DFT results

Hf2Mo2CN3 (space group P-6m2) / PET-OMat-S (machine-learned potential) / enthalpy of formation -0.80 eV per atom
Ca3SiS (space group #221) / AM05 / enthalpy of formation -0.88 eV per atom
ScHO2 (space group #166) / r²SCAN+D3(BJ) / enthalpy of formation -2.81 eV per atom; vs experimental value: ScHO2 (orthorhombic): formation enthalpy = -1093.3 kJ/mol (298 K)
In4P3As (space group #160) / PET-OMAD-S (machine-learned potential) / enthalpy of formation -0.20 eV per atom
RuFe2Pt (space group #123) / SCAN (remark: not the ground state; doubtful: it includes the strain energy of another functional's geometry) / enthalpy of formation -0.07 eV per atom
Zn2GaAl3O8 (space group #8) / DFT-LDA / enthalpy of formation -2.66 eV per atom
MnCo4Ni3 (space group #115) / DFT (PBEsol) / enthalpy of formation 0.00 eV per atom
Pb2HfTaO6 (space group #123) / DFT (PBEsol) / enthalpy of formation -2.38 eV per atom